crystal  space group  experiment  method  result
lithium niobate-type ZnGeO₃  -  -  r2SCAN  density 6.52 g/cm³; energy above competing phases 75 meV/atom; cohesive energy 4.47 eV/atom
fluorite-type CoH₂  -  -  r2SCAN  density 6.06 g/cm³; energy above competing phases 148 meV/atom; cohesive energy 2.98 eV/atom; states at Fermi level 0.35 per eV per atom
trigonal Sc₅Zr₃In₄N₄  P3m1, trigonal  -  r2SCAN  density 6.09 g/cm³; energy above competing phases 22 meV/atom; cohesive energy 5.44 eV/atom; states at Fermi level 0.33 per eV per atom
Ti2NiB2H  Cmmm  -  PBE  density 5.39 g/cm³; energy above competing phases 42 meV/atom; cohesive energy 5.74 eV/atom; states at Fermi level 0.36 per eV per atom
CdAl2Se4  Fd-3m  density 5.13 g/cm³ (spinel, calculated from X-ray cell; phase made at 4.5 GPa and 400 C)  r2SCAN+rVV10  density 5.05 g/cm³; energy above competing phases 40 meV/atom; cohesive energy 3.72 eV/atom
tetragonal LaZn₂Al₂  I4/mmm, tetragonal  -  r2SCAN  density 5.44 g/cm³; cohesive energy 3.32 eV/atom; states at Fermi level 0.30 per eV per atom
rhombohedral LiOCN  R3m, rhombohedral  -  r2SCAN  density 1.89 g/cm³; energy above competing phases 104 meV/atom; cohesive energy 5.28 eV/atom
rock-salt YAs  Fm3̄m, cubic  density 5.59 g/cm³ (cubic), cohesive energy 1043 kJ/mol (heats of formation)  r2SCAN  density 5.51 g/cm³; energy above competing phases -292 meV/atom; cohesive energy 5.31 eV/atom; states at Fermi level 0.08 per eV per atom
rhombohedral Cd₂SeBr₂  R3̄m, rhombohedral  -  r2SCAN+rVV10  density 5.87 g/cm³; energy above competing phases 24 meV/atom; cohesive energy 2.56 eV/atom
cubic NiGaGe  F4̄3m, cubic  -  r2SCAN  density 7.51 g/cm³; energy above competing phases 30 meV/atom; cohesive energy 4.06 eV/atom; states at Fermi level 0.33 per eV per atom
Ta3O7F  Cmm2  -  r2SCAN+rVV10  density 8.48 g/cm³; energy above competing phases -18 meV/atom; cohesive energy 7.37 eV/atom
cubic LiScRuSn  F4̄3m, cubic  -  PBE  density 6.63 g/cm³; energy above competing phases 35 meV/atom; cohesive energy 4.37 eV/atom; states at Fermi level 0.83 per eV per atom
CaCdN  P4/nmm  -  r2SCAN  density 5.25 g/cm³; energy above competing phases 42 meV/atom; cohesive energy 3.18 eV/atom; states at Fermi level 0.42 per eV per atom
tetragonal ScSbO₄  I4₁md, tetragonal  -  r2SCAN  density 5.39 g/cm³; cohesive energy 5.52 eV/atom
hexagonal MoRe₂Tc₃  P6̄2m, hexagonal  -  r2SCAN  density 14.42 g/cm³; cohesive energy 6.49 eV/atom; states at Fermi level 1.059 per eV per atom
monoclinic BaSbH  P2₁/m, monoclinic  -  r2SCAN  density 4.76 g/cm³; energy above competing phases 122 meV/atom; cohesive energy 3.01 eV/atom; states at Fermi level 0.07 per eV per atom